{"formula": "bare monoclinic HfO2(-111)", "case": "surface Hf atom (bonded to 6 O, and to O of the adsorbate; 1.3 Å below the adsorbate-free surface's top heavy atom; one of 2 alike) beside intact adsorbed acetic acid, coverage 0.76 per nm²", "xc": "r²SCAN ΔSCF on r²SCAN+rVV10 geometries", "remark": "its lab check passed, but had no case like this; its calibration, in a metal, may not carry over; at best metastable, as a reacted form is lower; less sure for a transition metal in a compound", "Hf 4f7/2 core-level binding energy (CLBE, from the surface's pre-adsorption vacuum level, aligned to one measured peak) [eV]": 21.61}